Computed values

At the r2SCAN level, Nb4C3 in R3m shows a density of states within about 0.2 eV of the Fermi level of 0.377 states/eV per atom.

At the WC level, TiScS in P4/nmm shows a density of states within about 0.2 eV of the Fermi level of 0.845 states/eV per atom, a spin polarisation near the Fermi level of -37.93 % and a largest spin moment on one atom of 0.474 μB.

At the HSE06 level, PtMo3Nb4 in Pmmm (+4.5% biaxial strain in (001), no Poisson relaxation) shows a density of states within about 0.2 eV of the Fermi level of 0.508 states/eV per atom, an energy relative to the unstrained cell of 98.17 meV/atom and a mean in-plane stress, positive in tension of 19.08 GPa.

According to HSE06+D3(BJ), nickel(II) telluride in R-3m has a density of states within about 0.2 eV of the Fermi level of 0.471 states/eV per atom and a mean Fermi velocity of 7.237 10⁵ m/s.

As measured, PdCo (phase not stated) has an ordered moment of 2 μB (for Co, neutron diffraction). At the r2SCAN+SOC level, PdCo in P4/mmm shows a density of states within about 0.2 eV of the Fermi level of 0.813 states/eV per atom, a largest spin moment on one atom of 2.125 μB and a largest orbital moment on one atom, in size of 0.094 μB.

At the MS2 level, V2WB6 in P6/mmm shows a density of states within about 0.2 eV of the Fermi level of 0.406 states/eV per atom.

At the PBEsol level, dicobalt silicide in Fm-3m (+2% biaxial strain in (001), no Poisson relaxation) shows a density of states within about 0.2 eV of the Fermi level of 1.474 states/eV per atom, a mean Fermi velocity of 2.896 10⁵ m/s, a spin polarisation near the Fermi level of -41.57 %, a largest spin moment on one atom of 0.302 μB, an energy relative to the unstrained cell of 13.02 meV/atom and a mean in-plane stress, positive in tension of 8.310 GPa.

At the BEEF-vdW level, Rh3AsP in I2_12_12_1 (under biaxial strain of +0.8% in the (100) plane) shows a density of states within about 0.2 eV of the Fermi level of 0.532 states/eV per atom, an energy relative to the unstrained cell of 1.538 meV/atom and a mean in-plane stress, positive in tension of 2.248 GPa.

According to SCAN, Ga2Sc6C in Fm-3m (cell parameters taken from Sc6Ga2O) (remark: doubtful: the average over energy may be far from the value at the Fermi level itself, and can even change the other way) has a density of states within about 0.2 eV of the Fermi level of 0.800 states/eV per atom.

At the MS1 level, Ta2Mo3 in R-3m shows a density of states within about 0.2 eV of the Fermi level of 0.469 states/eV per atom.

According to PBEsol, Ga3NAs2 in P3m1 (under biaxial strain of +2.4% in the (10-10) plane) has a density of states within about 0.2 eV of the Fermi level of 0.107 states/eV per atom, an energy relative to the unstrained cell of 10.04 meV/atom and a mean in-plane stress, positive in tension of 3.555 GPa.

According to HSE06+D3(BJ), TaHf2S2Se4 in P3m1 has a density of states within about 0.2 eV of the Fermi level of 0.152 states/eV per atom.

At the PBEsol+SOC level, CrB-type tantalum monoboride (+0.75% [001] uniaxial strain) shows a density of states within about 0.2 eV of the Fermi level of 0.203 states/eV per atom and a mean Fermi velocity of 5.999 10⁵ m/s.

At the optB86b-vdW level, Heusler SnPd2Hf shows a density of states within about 0.2 eV of the Fermi level of 0.410 states/eV per atom, a mean Fermi velocity of 5.248 10⁵ m/s, an elastic constant C11 of 156.3 GPa, an elastic constant C12 of 161.8 GPa and an elastic constant C44 of 68.47 GPa.

According to rMS-RPBEl, Al5PtMoNb in Pmm2 has a density of states within about 0.2 eV of the Fermi level of 0.425 states/eV per atom.

At the vdW-DF2 level, CdScLaZn in F-43m shows a density of states within about 0.2 eV of the Fermi level of 1.356 states/eV per atom and a mean Fermi velocity of 2.381 10⁵ m/s.